First-principles data

formula  functional  remark  density of states within about 0.2 eV of the Fermi level [states/eV per atom]  mean Fermi velocity [10⁵ m/s]  spin polarisation near the Fermi level [%]  largest spin moment on one atom [μB]
fcc neptunium dihydride  TASK  not the ground state  1.124  1.746  77.82  4.007